harmonic transition-state theory on rev-vdW-DF2 run on surface reaction CH3CH2OH_ads → CH2CH2OH_ads + H_ads on Mo(110) with 2.7 × 10¹⁴ cm⁻² of preadsorbed CH2CHCH2, surface cell area 1.12 nm² (remark: this method missed its lab check on clean surfaces' barriers) finished: log₁₀ of the forward rate constant kf (s⁻¹) at 200 °C = 6.5, log₁₀ of the forward rate constant kf (s⁻¹) at 300 °C = 7.5, log₁₀ of the forward rate constant kf (s⁻¹) at 400 °C = 8.3, base-10 logarithm of the per-site reverse rate constant in s⁻¹ at 300 °C and unit coverages = 4.1
harmonic transition-state theory on r2SCAN+rVV10//rev-vdW-DF2 run on reaction Ru(EtCp)2* + H* → Ru(EtCp)* + EtCpH* on Al/Ru-terminated RuAl(110), EtCpH: 1-ethylcyclopentadiene (remark: the same calculation in rev-vdW-DF2 missed its lab check on barriers; the path may rise further; only an estimate, as no saddle converged; the slab's lower magnetic state isn't used) finished: log10 of the forward rate constant in s⁻¹ at 200 °C, per site at unit coverages = -7.6, log10 of the forward rate constant in s⁻¹ at 300 °C, per site at unit coverages = -3.9, log10 of the forward rate constant in s⁻¹ at 400 °C, per site at unit coverages = -1.3, base-10 logarithm of the per-site reverse rate constant in s⁻¹ at 300 °C and unit coverages = -15.3
harmonic transition-state theory on rev-vdW-DF2 run on bond scission of adsorbed CHCHCCHO that gives CHCHCCH* and O* on iridium (100) (remark: this method missed its lab check on barriers; the barrier may be too low, as DFT didn't follow the whole path) finished: log₁₀ of the forward rate constant kf (s⁻¹) at 200 °C = 1.9, log₁₀ of the forward rate constant kf (s⁻¹) at 300 °C = 3.9, log₁₀ of the forward rate constant kf (s⁻¹) at 400 °C = 5.3, base-10 logarithm of the per-site reverse rate constant in s⁻¹ at 300 °C and unit coverages = 3.1
harmonic transition-state theory on optB88-vdW//rev-vdW-DF2 run on surface reaction CH3OH_ads → CH2OH_ads + H_ads on Ru(0001) with 2.0 × 10¹⁴ cm⁻² of preadsorbed CH2CHCHCH2, surface cell area 1.02 nm² (remark: the same calculation in rev-vdW-DF2 missed its lab check on clean surfaces' barriers) finished: log₁₀ of the forward rate constant kf (s⁻¹) at 200 °C = 5.5, log₁₀ of the forward rate constant kf (s⁻¹) at 300 °C = 6.6, log₁₀ of the forward rate constant kf (s⁻¹) at 400 °C = 7.5, base-10 logarithm of the per-site reverse rate constant in s⁻¹ at 300 °C and unit coverages = 5.4
harmonic transition-state theory on rev-vdW-DF2 run on surface step Rh(CH2CHCH2)(CO)2* + O* → Rh(CH2CHCH)(CO)2* + OH* on the (100) face of rhodium (remark: this method missed its lab check on barriers) finished: log10 of the forward rate constant in s⁻¹ at 200 °C, per site at unit coverages = 4.9, log10 of the forward rate constant in s⁻¹ at 300 °C, per site at unit coverages = 6.3, log10 of the forward rate constant in s⁻¹ at 400 °C, per site at unit coverages = 7.2, base-10 logarithm of the per-site reverse rate constant in s⁻¹ at 300 °C and unit coverages = 3.8
harmonic transition-state theory on rev-vdW-DF2 run on reaction Ti(N(CH3)2)2Cl* → Ti(N(CH3)2)2* + Cl* on Si/Ti-terminated Ti5Si3(0001) (remark: this method missed its lab check on barriers; the program warned about an electronic state) finished: log₁₀ of the forward rate constant kf (s⁻¹) at 200 °C = 8.2, log₁₀ of the forward rate constant kf (s⁻¹) at 300 °C = 9.0, log₁₀ of the forward rate constant kf (s⁻¹) at 400 °C = 9.6, base-10 logarithm of the per-site reverse rate constant in s⁻¹ at 300 °C and unit coverages = 4.8
harmonic transition-state theory on r2SCAN+rVV10//rev-vdW-DF2 run on reaction HfH(cyclo[CCHCHCHCH])(NH)* → Hf(cyclo[CCHCHCHCH])(NH)* + H* on Hf/N-terminated HfN(100) (remark: the same calculation in rev-vdW-DF2 missed its lab check on barriers) finished: log₁₀ of the forward rate constant kf (s⁻¹) at 200 °C = 0.9, log₁₀ of the forward rate constant kf (s⁻¹) at 300 °C = 3.1, log₁₀ of the forward rate constant kf (s⁻¹) at 400 °C = 4.7, base-10 logarithm of the per-site reverse rate constant in s⁻¹ at 300 °C and unit coverages = 9.7
harmonic transition-state theory on RPBE//rev-vdW-DF2 run on Al(C2H5)2F* → Al(C2H5)F* + C2H5* on aluminum-terminated D0₂₃-phase ZrAl3(110) finished: log₁₀ of the forward rate constant kf (s⁻¹) at 200 °C = 12.5, log₁₀ of the forward rate constant kf (s⁻¹) at 300 °C = 12.5, log₁₀ of the forward rate constant kf (s⁻¹) at 400 °C = 12.5, base-10 logarithm of the per-site reverse rate constant in s⁻¹ at 300 °C and unit coverages = 10.0, log10 of the reaction probability per incident gas molecule at 300 °C = -0.4
harmonic transition-state theory on RPBE//rev-vdW-DF2 run on surface reaction Si(CH3)2(CHCH2)* → Si(CH3)2* + CH2CH* on η2 CuAl(001) (Al/Cu termination, b < c < a setting) finished: log₁₀ of the forward rate constant kf (s⁻¹) at 200 °C = -1.1, log₁₀ of the forward rate constant kf (s⁻¹) at 300 °C = 1.7, log₁₀ of the forward rate constant kf (s⁻¹) at 400 °C = 3.7, base-10 logarithm of the per-site reverse rate constant in s⁻¹ at 300 °C and unit coverages = 7.1
harmonic transition-state theory on rev-vdW-DF2 run on elementary step Cu(dmap)2* → Cu(CH3N(CH3)CH2C(CH3)O)(dmap)* + H* over Al-terminated θ-phase CuAl2(001) carrying 5.5 C2H5 nm⁻², 1.83 nm² cell, dmap: 1-dimethylamino-2-propoxide (remark: this method missed its lab check on clean surfaces' barriers; the surface itself rearranges; the layer rearranges into a higher form than its reference, and a lower one may exist; an adsorbed state may be short-lived; it may split as it lands; may be too fast, as any rise to the separated fragments isn't counted) finished: log₁₀ of the forward rate constant kf (s⁻¹) at 200 °C = -7.4, log₁₀ of the forward rate constant kf (s⁻¹) at 300 °C = -3.7, log₁₀ of the forward rate constant kf (s⁻¹) at 400 °C = -1.1
harmonic transition-state theory on optB88-vdW//rev-vdW-DF2 run on the reaction Al(C2H5)2(Cp)* → Al(C2H5)(Cp)* + C2H5* on Al/Ni-terminated NiAl(110) (remark: the same calculation in rev-vdW-DF2 missed its lab check on barriers; an adsorbate's ring lies on the surface, and has nearly left its metal) finished: log₁₀ of the forward rate constant kf (s⁻¹) at 200 °C = 11.5, log₁₀ of the forward rate constant kf (s⁻¹) at 300 °C = 11.8, log₁₀ of the forward rate constant kf (s⁻¹) at 400 °C = 12.0